Compound; Space group; System; Functional; Remark; Magnetic moment [μB/atom]; lab value
Li4Mn4PAs3; P4mm; -; PBE; -; 0.0; -
Mn3GaN; Pm-3m; +5.4% shear strain between [110] and [001]; PBE; -; 0.6; -
MnRbCsF6; F-43m; -; PBEsol+U; -; 0.3; -
MnSe (manganese(II) selenide); I-4m2; ε_biax = -1% in the (110) plane; HSE06; -; 0.0; -
NiRh; R-3m; in the CoNi lattice; rVV10; -; 0.0; -
InCo4Fe2Ge; R-3m; -; r2SCAN; -; 1.4; -
CuF2 (cupric fluoride); -; two-dimensional crystal; rSCAN; -; 0.3; -
VNbO4; Cmmm; -; r2SCAN; -; 0.3; -
CsZnVF6; Imma; -; PBE+U; -; 0.2; -
Ni3Fe3C2; C2; -; r2SCAN; -; 0.9; -
SrCo2Si2O8; C2; -; PBE+U; -; 0.6; -
MnLi2O3; C2/m; -; PBEsol; not the ground state; 0.5; -
VPbH8; Amm2; -; PBE; not the ground state; 0.3; -
Co4NbTi; F-43m; -; PBE; doubtful; 0.0; -
CdMnO2; Pmmm; -; r2SCAN; -; 0.0; -
Na2IrO3 (sodium iridate); C2/m; -; r2SCAN; -; 0.2; -
MnTe (manganese(II) telluride); Fm-3m; -; PBEsol; not the ground state; 2.1; -
AgCo; R-3m; at a pressure of 12 GPa; PBE; -; 0.8; -
Na2Ti2Sb2O; I4/mmm; -2.4% biaxial strain in the (001) plane; PBE; -; 0.0; -
MnVP; P4/nmm; ε_biax = +2% in the (110) plane; PBEsol; -; 0.4; -
PtCo; Pm-3m; -; AM05; -; 1.2; PtCo (tetragonal, P4/mmm): saturation moment per atom = 1.18 μB (low temperature)
CoMn; P4/mmm; -; LAK; -; 0.9; -
NiCdAu3Se4; P-43m; -; PBEsol; -; 0.1; -
Pt2CoFe; P4/mmm; -; optB88-vdW; -; 1.3; -